First-principles data

Q: What does r2SCAN+rVV10 give for tetragonal Tl2Pt3S4 (P42/m)?
A: The calculated density is 9.44 g/cm^3 and the E_coh per atom is 4.39 eV atom⁻¹.

Q: What does DFT (r2SCAN) give for orthorhombic LiNi2O4 (Imma)?
A: The calculated density is 4.85 g/cm^3, the ΔE vs. competing phases is -48 meV/atom and the E_coh per atom is 4.52 eV atom⁻¹.

Task: estimate the r2SCAN+rVV10 result for tetragonal CrGeO4 (I41md).
Answer: calculated density 5.61 g/cm^3, ΔE vs. competing phases 25 meV/atom, E_coh per atom 5.25 eV atom⁻¹ and density of states at the Fermi level 0.09 per eV per atom

Task: estimate the r2SCAN+D3 result for gamma-copper monoiodide.
Answer: calculated density 5.91 g/cm^3
In experiments on it, the density is 5.67 g/cm³ (cubic, 298 K).

Q: What does DFT (PBE) give for orthorhombic barium fluorozirconate (Cmcm)?
A: The calculated density is 2.53 g/cm^3, the ΔE vs. competing phases is 31 meV/atom and the E_coh per atom is 5.70 eV atom⁻¹.

Task: estimate the DFT (PBE) result for monoclinic Mn2Co2As3S (Pm).
Answer: calculated density 7.47 g/cm^3, ΔE vs. competing phases 104 meV/atom, E_coh per atom 3.99 eV atom⁻¹ and density of states at the Fermi level 0.57 per eV per atom

Task: estimate the DFT (r2SCAN) result for tetragonal Sc2MgGa2 (P4/mbm).
Answer: calculated density 4.24 g/cm^3, ΔE vs. competing phases -13 meV/atom, E_coh per atom 3.66 eV atom⁻¹ and density of states at the Fermi level 0.63 per eV per atom

Task: estimate the r2SCAN+U result for triclinic Ni3SbO6 (P1).
Answer: calculated density 6.37 g/cm^3 and ΔE vs. competing phases 29 meV/atom